| formula | space group | system | theory | remark | result |
|---|---|---|---|---|---|
| CuZr2 | I4/mmm | (110) surface, 4.5 Å film | PBEsol | - | density of states within about 0.2 eV of the Fermi level 1.556 states/eV per atom |
| CrSi2-type tantalum digermanide | - | (0001) slab, thickness t = 9.1 Å | PBE | - | density of states within about 0.2 eV of the Fermi level 0.818 states/eV per atom |
| Ag3In | #164 | (10-10) slab, thickness t = 7.8 Å | PBEsol | - | density of states within about 0.2 eV of the Fermi level 0.329 states/eV per atom |
| CoAuSi2 | #26 | - | PBE | - | density of states within about 0.2 eV of the Fermi level 0.335 states/eV per atom |
| CuZnAsBr | #160 | two-dimensional crystal, 1 ML | PBE+D3(BJ) | - | density of states within about 0.2 eV of the Fermi level 0.248 states/eV per atom |
| WMo | - | (001) film, about 10 Å thick ({211} on the underlying cubic axes), with Nb for the outermost W | PBEsol | - | density of states within about 0.2 eV of the Fermi level 0.676 states/eV per atom |
| 1T-Nb2CS2 | #164 | two-dimensional crystal, 1 ML | optB88-vdW | doubtful: the k-mesh, or the interpolation on it, may be too coarse | density of states within about 0.2 eV of the Fermi level 0.249 states/eV per atom |
| Nb2CN | C2/m | (100) surface, 13.4 Å film | PBE | - | density of states within about 0.2 eV of the Fermi level 0.381 states/eV per atom |
| VS2 | P-3m1 | - | PBE | - | density of states within about 0.2 eV of the Fermi level 0.698 states/eV per atom; mean Fermi velocity 3.316 10⁵ m/s |
| Janus PtSSe | P3m1 | sheet, 5 layers | LDA | doubtful | density of states within about 0.2 eV of the Fermi level 0.175 states/eV per atom |
| MoPI | #186 | two-dimensional crystal, 3-layer | r2SCAN | - | density of states within about 0.2 eV of the Fermi level 0.394 states/eV per atom |
| Co3ZnSi5 | P3m1 | (11-20) surface, 5.7 Å film | WC | - | density of states within about 0.2 eV of the Fermi level 0.578 states/eV per atom |
| L12 Fe3Pd | #221 | (111) slab, thickness t = 8.5 Å | r²SCAN+rVV10 | - | density of states within about 0.2 eV of the Fermi level 1.030 states/eV per atom; spin polarisation near the Fermi level -74.12 %; largest spin moment on one atom 3.077 μB |
| hexagonal Pd2Ge | P-62m | (10-10) surface, 5.8 Å film | PBEsol | doubtful | density of states within about 0.2 eV of the Fermi level 0.330 states/eV per atom |
| molybdenum mononitride | #194 | (11-20) slab, thickness t = 4.3 Å | PBEsol | - | density of states within about 0.2 eV of the Fermi level 0.464 states/eV per atom |
| PtCdPb | - | (110) thin film, roughly 9 angstroms thick | LDA | - | density of states within about 0.2 eV of the Fermi level 0.470 states/eV per atom |